r2SCAN gives La3Rh7Zn2 in R-3m an interband ε2 (3 eV) of 16 and an interband ε2 (5 eV) of 7.9.

r2SCAN predicts that Pd<sub>7</sub>In<sub>5</sub> in C2/m, #12 has an interband ε2 (0.5 eV) of 57, an interband ε2 (0.75 eV) of 26, an interband ε2 (1 eV) of 23, an interband ε2 (1.25 eV) of 18, an interband ε2 (1.5 eV) of 15 and an interband ε2 (2 eV) of 9.2.

r2SCAN gives SrRhGa in P4/nmm an interband ε2 (3 eV) of 9.4 and an interband ε2 (5 eV) of 4.6.

r2SCAN gives Ca<sub>3</sub>Au<sub>5</sub> in P-62m, #189 an interband ε2 (0.5 eV) of 42, an interband ε2 (0.75 eV) of 22, an interband ε2 (1 eV) of 19, an interband ε2 (1.25 eV) of 27, an interband ε2 (1.5 eV) of 23 and an interband ε2 (2 eV) of 11.

r2SCAN+rVV10 predicts that Sr<sub>3</sub>Cu<sub>2</sub>Sb<sub>4</sub> in C2/m, #12 has an interband ε2 (0.5 eV) of 26, an interband ε2 (0.75 eV) of 29, an interband ε2 (1 eV) of 32, an interband ε2 (1.25 eV) of 27, an interband ε2 (1.5 eV) of 18 and an interband ε2 (2 eV) of 14.

r2SCAN gives SrNiGe in Pnma an interband ε2 (3 eV) of 6.8 and an interband ε2 (5 eV) of 5.1.

r2SCAN predicts that CaScAl<sub>4</sub> in F-43m, #216 has an interband ε2 (3 eV) of 17 and an interband ε2 (5 eV) of 6.9.

r2SCAN gives PtCu<sub>5</sub>Au<sub>4</sub> in P4/mmm, #123 an interband ε2 (0.5 eV) of 84, an interband ε2 (0.75 eV) of 40, an interband ε2 (1 eV) of 19, an interband ε2 (1.25 eV) of 11, an interband ε2 (1.5 eV) of 10 and an interband ε2 (2 eV) of 12.